Within rev-vdW-DF2, a single Ti adatom on Si(111), with one CH3 on each top Si atom (unreacted with the surface) (remark: the same calculation in r2SCAN+rVV10 missed its lab check; an atom lies within the surface) is found to have an adatom adsorption energy vs. free atom, sign chosen so that positive means bound of 2.39 eV.

Within HSE06+D3(BJ)//r2SCAN+rVV10, one adsorbed Cu atom on the bare (10-10) surface of AlN (unreacted with the surface) (remark: the same calculation in r2SCAN+rVV10 missed its lab check) is found to have an adatom adsorption energy vs. free atom, sign chosen so that positive means bound of 2.18 eV.

an adsorbed Co monomer on clean TaN(100) (cubic, distorted) (unreacted with the surface) was studied in r2SCAN+rVV10 (remark: this method missed its lab check; the slab's magnetism may be an artefact; a soft, vacancy-free slab, unlike the real crystal), where its adatom adsorption energy vs. free atom, sign chosen so that positive means bound equals 2.88 eV.

Within r2SCAN+rVV10, a single Au adatom on 4H-SiC(0001), with one H on each top Si atom (including any reaction with the surface) (remark: this method missed its lab check; it reacts with the surface, and a lower structure may well be missing) is found to have an adatom adsorption energy vs. free atom, sign chosen so that positive means bound of 1.27 eV.

Within HSE06+D3(BJ)//r2SCAN+rVV10, a single Au adatom on bare GaAs(110) (unreacted with the surface) (remark: the same calculation in r2SCAN+rVV10 missed its lab check) is found to have an adatom adsorption energy vs. free atom, sign chosen so that positive means bound of 2.26 eV.

Within PBEsol, a single Cu adatom on α-cristobalite SiO2(101) with 4.9 F per nm² (unreacted with the surface) (remark: the same calculation in r2SCAN+rVV10 missed its lab check) is found to have an adatom adsorption energy vs. free atom, sign chosen so that positive means bound of 0.08 eV.

Within rev-vdW-DF2, a single adatom of Ta on a one-layer-thick MoS2 sheet (unreacted with the surface) (remark: the same calculation in r2SCAN+rVV10 missed its lab check; rests on an intact structure that is metastable against reacting with the surface) is found to have an adatom adsorption energy vs. free atom, sign chosen so that positive means bound of 3.13 eV.

Within PBEsol, one adsorbed W atom on the bare (110) surface of InP (including any reaction with the surface) (remark: the same calculation in r2SCAN+rVV10 missed its lab check; it reacts with the surface, and a lower structure may well be missing) is found to have an adatom adsorption energy vs. free atom, sign chosen so that positive means bound of 6.32 eV.

a single Mo adatom on monolayer h-BN (unreacted with the surface) was studied in HSE06+D3(BJ)//r2SCAN+rVV10 (remark: the same calculation in r2SCAN+rVV10 missed its lab check), where its adatom adsorption energy vs. free atom, sign chosen so that positive means bound equals 0.38 eV.

a single Cu adatom on hydroxylated monoclinic HfO2(-111), with 2.3 terminal OH and 2.3 bridging OH per nm² (unreacted with the surface) was studied in r2SCAN+rVV10 (remark: this method missed its lab check), where its adatom adsorption energy vs. free atom, sign chosen so that positive means bound equals 1.42 eV.

Within rev-vdW-DF2, a single adatom of W on a one-layer-thick MoSe2 sheet (unreacted with the surface) (remark: the same calculation in r2SCAN+rVV10 missed its lab check; rests on an intact structure that is metastable against reacting with the surface) is found to have an adatom adsorption energy vs. free atom, sign chosen so that positive means bound of 1.74 eV.

Within r2SCAN+rVV10, a single Zn atom on pristine α-Al2O3(0001) (unreacted with the surface) (remark: this method missed its lab check) is found to have an adatom adsorption energy vs. free atom, sign chosen so that positive means bound of 0.38 eV.